First-principles data

Q: What does HSE06 on r2SCAN geometries give for an O atom (neighbours Zn at 1.96 Å (which has 4 O), Zn at 1.99 Å (5 O), In at 2.08 Å (4 O), Zn at 2.16 Å (4 O); 3.14 Å from the defect) at an O vacancy holding one H (charge +1; as H on metal; the missing O was bonded to 2 In and 1 Ga; nearest metals Ga at 1.5 Å, In at 2.2 Å, In at 2.7 Å, Ga at 3.5 Å and Ga at 3.6 Å) in amorphous InGaZnO4 generated with a cooling rate of 270 K/ps (remark: such values missed their lab check; a learned potential made the glass)?
A: The C_Q(¹⁷O) is -3.49 MHz and the quadrupole asymmetry parameter η is 0.66.

Task: estimate the r2SCAN+rVV10 result for single Ir atom on unsupported 1H-phase MoSe2 monolayer with a Mo vacancy and three of the Se atoms bonded to it also missing, cut from the upper face (binding site reached from above, in-plane periodic sheet, 77 atoms per cell excluding the adatom).
Answer: energy of the highest occupied state referenced to the atom-side vacuum level -5.32 eV and LUMO energy relative to the vacuum level on the atom's side -4.84 eV

Q: What does CCSD(T)//PBE0-D3(BJ) give for the gas-phase reaction RhCp(vtms)(CO) → RhCp(vtms) + CO (vtms: vinyltrimethylsilane) (remark: not checked against measurements)?
A: The bond dissociation enthalpy (BDE) at 298 K is 161.9 kJ/mol.

Q: What does PBE0-D3(BJ)//ωB97X-D3(BJ) give for the gas-phase dissociative electron attachment e⁻ + SnMe(OH)2 → SnMe(OH)⁻ + OH (remark: not checked against measurements)?
A: The thermodynamic threshold (T = 0 K) is 1.75 eV.

Task: estimate the ωB97M-V/SMD//B3LYP-D4 result for the aqueous cleavage of the Si-Si bond of Si(SiH3)3-SiH3 (a cluster model of silicon) by HF2⁻ (3 further explicit waters, etchant at 1 mol/L, associative path) (remark: this method missed its lab check).
Answer: free energy of the pre-reaction complex with respect to the isolated reactants at 25 °C 30.9 kJ/mol, G(TS1) − ΣG(isolated reactants) at 25 °C (Si–F bond formation and 2 H transfers) 73.8 kJ/mol, Gibbs free energy change for forming the intermediate adduct from the separated reactants at 25 °C 70.9 kJ/mol, ΔG(TS2) vs. separated reactants (Si-Si breaks, H transfer, 25 °C) 129.9 kJ/mol and Gibbs free energy change from the separated reactants to the product complex at 25 °C -34.6 kJ/mol

Task: estimate the transition-state theory on optB88-vdW//r2SCAN+rVV10 result for the reaction [CH3O3S]* + Ru(EtCp)2 → EtCp* + [CH3O3S]Ru(EtCp) (Ru(EtCp)2 = bis(ethylcyclopentadienyl)ruthenium) at a full inhibitor layer of methanesulfonic acid (bound by MeSO3H + OH* → CH3SO3* + H2O; 3.4 per nm²) on non-crystalline SiO2 with 4.1 surface OH groups per square nanometer (A = 1.45 nm², P = 10 Pa) (remark: not checked against measurements; from a constrained structure, not a true saddle; one patch of a glass that a learned potential made; the constraint may raise the top; the slab has a lower form; with estimated vibrations).
Answer: base-10 logarithm of the unimolecular rate constant from the adsorbed state in s⁻¹ at 250 °C -22.3

Q: What does r2SCAN on r2SCAN+rVV10 geometries give for an O atom (bonded to H and C, and to Zr of the surface) of intact adsorbed acetic acid on bare monoclinic ZrO2(-111) (coverage 0.75 per nm²) (remark: at best metastable, as a reacted form is lower)?
A: The Bader effective charge of oxygen in the ground state is -1.17 e, the Bader charge of O with the core hole (hole charge included) is -0.90 e and the Bader electrons gained by the adsorbate upon core-hole creation (overestimates the charge transfer) is 0.28.

Task: estimate the rev-vdW-DF2//r2SCAN+rVV10 result for the reaction Hf(NMe2)4 → Hf(NMe2)3* + NMe2* (Hf(NMe2)4 = tetrakis(dimethylamido)hafnium) at a full inhibitor layer of butanal (bound by butanal → C4H7O* + H*; 3.8 per nm²), less one molecule per cell, on bare (001) face of TiSi2 in the C54 structure (Strukturbericht notation) (1.57 nm² of surface per supercell) (remark: not checked against measurements; from a constrained structure, not a true saddle; the inhibitors move aside, over an unknown barrier; the slab has a lower form).
Answer: energy of the transition state with respect to the separated reactants 1.03 eV, energy barrier with respect to the adsorbed state 1.93 eV and TS energy on the inhibited surface relative to that on the uninhibited surface, each at its best site 3.64 eV

Task: estimate the scalar-relativistic LDA result for an isolated pair of neutral Si and Bi atoms (lowest electronic state found, relative to the separate atoms) (remark: not checked against measurements; lacks spin-orbit coupling, which matters here).
Answer: interaction energy at a separation of 1 Å 141.6 eV, interaction energy at a separation of 1.1 Å 91.63 eV, interaction energy at a separation of 1.2 Å 60.10 eV, interaction energy at a separation of 1.3 Å 39.41 eV, interaction energy at a separation of 1.4 Å 25.39 eV and interaction energy at a separation of 1.5 Å 15.72 eV

Task: estimate the r²SCAN result for a Ga atom (bonded to 5 O; 3.89 Å from the defect) at interstitial H (charge -1; as H on metal; nearest metals Ga at 1.6 Å, Zn at 1.9 Å, Ga at 2.5 Å, Zn at 3.2 Å and Zn at 3.5 Å) in amorphous In-Ga-Zn oxide (In:Ga:Zn = 1:3:6) (remark: such values missed their lab check; a learned potential made the glass; usually not the lowest form at this charge).
Answer: quadrupole interaction constant C_Q of the ⁷¹Ga nucleus -18.0 MHz and quadrupole asymmetry parameter η 0.72

Q: What does scalar-relativistic r2SCAN give for the argon–gold neutral-atom pair in isolation (lowest-lying state found, unrestricted orbitals)?
A: The spin-squared expectation value ⟨S²⟩ at 0.7 Å is 0.75, the spin-squared expectation value ⟨S²⟩ at 0.8 Å is 0.75, the spin-squared expectation value ⟨S²⟩ at 0.9 Å is 0.75, the spin-squared expectation value ⟨S²⟩ at 1 Å is 0.75, the spin-squared expectation value ⟨S²⟩ at 1.1 Å is 0.75 and the spin-squared expectation value ⟨S²⟩ at 1.2 Å is 0.76.

Task: estimate the ωB97M-V/SMD//B3LYP-D4 with 12 explicit outer waters result for [Ge(OH)4](aq) + C6H6O2(aq) = [Ge(C6H4O2)(OH)2(H2O)](aq) + H2O (ligand, in any protonation state: catecholate) (remark: not checked against measurements, and ωB97M-V/SMD's mean absolute error on binding constants is 1.8 log units).
Answer: common logarithm of the reaction equilibrium constant at 25 °C 0.0 and ΔrG° at 25 °C 0.1 kJ/mol

Task: estimate the rev-vdW-DF2 result for the WOF3 adsorbate on W(110).
Answer: change in zero-point energy upon adsorption 0.03 eV, Bader net charge Q_ads -1.24 e, adsorption-induced work function shift Δφ for a surface area of 1.14 nm² per adsorbate 0.31 eV and highest harmonic vibrational frequency of the adsorbate 664 cm-1

Task: estimate the CCSD(T)//ωB97X-D3(BJ) result for gaseous Os(OH)4 (name: tetrahydroxoosmium) (remark: not checked against measurements).
Answer: first VDE of the corresponding monoanion 2.86 eV

Task: estimate the rev-vdW-DF2 result for SiH2CH3(a) → SiHCH3(a) + H(a) on the Si-terminated (110) face of Mo5Si3 (remark: not checked against measurements).
Answer: reaction energy with each species adsorbed separately -0.06 eV

Q: What does PBE0-D3(BJ)//ωB97X-D3(BJ) give for electron-impact ion-pair formation from gas-phase SnF2Cl giving SnFCl⁺ and F⁻ (remark: not checked against measurements)?
A: The thermodynamic threshold (T = 0 K) is 9.82 eV.

Task: estimate the r2SCAN + Boltzmann transport with a constant mean free path result for inverse perovskite Sc3InC (cell and coordinates from the r²SCAN meta-GGA) (remark: not checked against measurements; its Fermi surface is small, so slight doping could change this greatly).
Answer: transverse orbital magnetoresistance Δρ/ρ at Bλ = 100 T nm (averaged over three axes) 5.2 %, transverse orbital magnetoresistance Δρ/ρ at Bλ = 1000 T nm (averaged over three axes) 190 %, longitudinal Lorentz-force magnetoresistance Δρ/ρ0 (three-axis mean, B × mean free path = 100 T nm) 1.3 % and longitudinal Lorentz-force magnetoresistance Δρ/ρ0 (three-axis mean, B × mean free path = 1000 T nm) 12 %

Task: estimate the r²SCAN result for an O atom (neighbours Zn at 1.98 Å (which has 4 O), In at 2.14 Å (5 O), In at 2.15 Å (5 O), In at 2.22 Å (5 O); 2.43 Å from the defect) at an O vacancy holding one H (charge +1; as H on metal; the missing O was bonded to 4 In; nearest metals In at 2.1 Å, In at 2.1 Å, In at 2.4 Å, In at 2.5 Å and In at 3.6 Å) in amorphous indium-zinc oxide (1:1 In:Zn) (remark: such values missed their lab check; a learned potential made the glass).
Answer: C_Q(¹⁷O) 1.75 MHz and quadrupole asymmetry parameter η 0.74

Task: estimate the HSE result for CH on Te's site in free-standing monolayer GaTe (remark: the spin is unsure; such sites, shapes and spins missed their lab check).
Answer: total magnetic moment (spin only) in charge state +1 2 Bohr magnetons

Task: estimate the DD-r2SCAN result for an Au interstitial defect in β-Si3N4 (P63/m) (spin-polarized, total moment 0 μB at charge state +1 and 1 μB at charge state 0) (remark: such values missed their lab check).
Answer: vertical emission energy for radiative capture of an electron by the defect in charge state +1 2.07 eV, vertical absorption energy for exciting an electron from the defect at charge 0 to the conduction band 4.03 eV, vertical luminescence energy for valence-band hole capture, initial defect charge 0 2.92 eV and vertical absorption energy for exciting a valence band electron to the defect at charge +1 4.88 eV

Task: estimate the HSE06 on r2SCAN geometries result for GaN (P63mc) with S on 2.08% of the N sites (9.2×10²⁰ cm⁻³) (periodic array of neutral dopants, at the undoped r2SCAN lattice, no spin-orbit coupling) (remark: not checked against measurements).
Answer: EF relative to the CB edge (undoped host, equal number of excess electrons, jellium countercharge) 1.187 eV

Q: What does r2SCAN+rVV10 give for Ti-doped orthorhombic Pbcn Hf0.5Zr0.5O2 with 6.25% of cation sites doped (coherent with the (001) plane of the polar phase at 0% biaxial strain, in its own most stable orientation, one SQS supercell (Hf15Zr15Ti2O64)) (remark: not checked against measurements)?
A: The energy difference from the polar Pca2_1 film, E − E_film(Pca2_1) is 82.2 meV per formula unit.

Q: What does rev-vdW-DF2 give for Sb adatom on free-standing monolayer h-BN (remark: not checked against measurements)?
A: The binding energy of the free neutral atom to the sheet (positive if bound) is 0.18 eV.

Q: What does PBE0-D3(BJ)//ωB97X-D3(BJ) give for the gas-phase dissociation InMe2(OMe) → InMe2 + OCH3 (remark: not checked against measurements)?
A: The ΔE_diss(0 K) is 3.17 eV.